Computed values

r2SCAN+rVV10 run on PdNa2As2 (space group P21/c) finished: bulk modulus B = 63 GPa